Computed values

Compound & Space group & Theory & Total magnetic moment per atom [μB per atom] \\
\hline
Sr$_2$(BH$_4$)I$_3$ & Pm & LDA & 0.0 \\
LiAlS2 & R-3m & r²SCAN & 0.0 \\
I6 Li2 Pd1 & No. 12 & r²SCAN+rVV10 & 0.0 \\
BaHg$_2$Sn$_2$ & I4/mmm & PBEsol & 0.0 \\